Simulation summary

| Formula | Symmetry | System | Method | Remark | Average electron effective mass [m0] |
|---|---|---|---|---|---|
| orthorhombic Sb2O3 | Pccn | +1.5% (001) biaxial strain | PBEsol | - | 0.54 |
| WMoS3Se | - | 2D sheet, in-plane uniaxial ε = -1.6%, ⊥ shortest lattice translation | PBEsol | - | 0.74 |
| SnSi5C6 | P3m1 | -2.4% (0001) biaxial strain | GFN1-xTB (tight binding) | - | 0.88 |
| Mo2S3Se | Pmm2 | +1.2% (010) biaxial strain | PBE+D3(BJ) | - | 0.63 |
| Sc3GaN4 | C2/m | - | r2SCAN | - | 0.35 |
| Ba2CaTi3O9 | Cmmm | shear strain of +3.6% between the [001] and [100] directions | AM05 | doubtful: the result may have an error that comes from the set-up or the analysis | 0.54 |
| LaLuSi2O7 | C2 | shear strain of +4.5% between the [100] and [010] directions | r2SCAN | - | 0.56 |
| ZrHf2S4Se2 | P3m1 | +1% biaxial strain in (0001), no Poisson relaxation | r2SCAN+rVV10 | - | 0.61 |
| Ga2AlN3 | P3m1 | -1.5% uniaxial strain along [11-20] | LDA | - | 0.23 |
| CaBaTi2O6 | P4/mmm | - | PBE | - | 0.59 |
| CdZn3F8 | C2/m | - | revPBE+D3(BJ) | - | 0.44 |
| ScAlO3 | R3m | -2% [11-20] uniaxial strain | rev-vdW-DF2 | doubtful | 1.61 |